{"compound": "GaAu2Mn", "space_group": "Fm-3m", "system": "neutral Ga vacancy, pure-element reservoirs, 32-atom supercell", "method": "DFT (PBEsol)", "formation energy E_f [eV]": 1.04}
{"compound": "Co7Ti4Ge6", "space_group": "Im-3m", "system": "neutral interstitial O atom, pure-element reservoirs, 34-atom supercell", "method": "DFT (PBEsol)", "formation energy E_f [eV]": -0.76}
{"compound": "ZnLaSi", "space_group": "I-4m2", "system": "neutral La vacancy (next to 8 Si and 4 Zn), pure-element reservoirs, 30-atom supercell", "method": "hybrid DFT (HSE06)", "remark": "doubtful: it includes the strain energy of another functional's geometry", "formation energy E_f [eV]": 4.56}
{"compound": "CrCo2Ge", "space_group": "Fm-3m", "system": "neutral Cr vacancy, 32-atom cell, from the pure elements", "method": "DFT (PBEsol)", "formation energy E_f [eV]": 0.77}